Formula; Symmetry; System; Functional; Remark; Result
ordered W0.75Mo0.25Ge0.5Si1.5; C2/m, no. 12; Al on the Si site (AlSi) (next to 3 Mo, 5 Si and 2 W), 1 in every 18 substituted; OFR2; -; average DOS within approximately ±0.4 eV of the Fermi level 0.189 states/eV per atom
Nb8 Ni3 Pt1; I4mm, no. 107; -; DFT-PBEsol; -; cell volume per atom 15.6 Å³/atom
Mn1 Ni1 S4; C2/m, no. 12; sheet, 2L; DFT-HSE06; -; magnetization M 0.50 Bohr magnetons per atom
As3Se2; R-3m; neutral Se vacancy, 35-atom cell, As-rich; rVV10; -; defect formation enthalpy ΔHf -0.11 eV
Au1 Mg5 Zn2; Fmmm, no. 69; neutral Mg on the Zn site (MgZn), 32-atom simulation cell, with respect to the elemental phases; PET-MAD-S 1.6 (machine-learned potential); -; defect formation enthalpy ΔHf 0.97 eV
Ni5 Pd4; I4/mmm, no. 139; (100)-oriented surface, 7.8-Å-thick slab; DFT-r2SCAN; -; surface formation energy 1.97 J m-2
ordered W0.25Mo0.75SeTe; -; neutral Te vacancy (VTe) (site 2 of 4) in a sheet, 72-atom supercell; rMS-RPBEl; doubtful; E_vac − E_CBM 4.33 eV
F2 Ni1 Pd1; R-3m, no. 166; (11-20)-oriented surface, 4.3-Å-thick slab; DFT-HSE06; doubtful; E_vac − E_CBM 3.48 eV
Pt1 Ru2 Ti3; P4/mmm, no. 123; (101)-oriented surface, 8.8-Å-thick slab; vdW-DF3-opt1; -; electron work function 3.95 eV
Ru1 V5; Cmmm, no. 65; -; DFT-r2SCAN; -; cell volume per atom 13.2 Å³/atom
Sc2InN3; P4/nmm; (100) surface, 9.6 Å film; DFT-r2SCAN; -; surface formation energy 2.47 J m-2
Al1 N1 V2; P63/mmc, no. 194; (11-20)-oriented surface, 4.3-Å-thick slab; r2SCAN+D3(BJ); -; surface formation energy 2.78 J m-2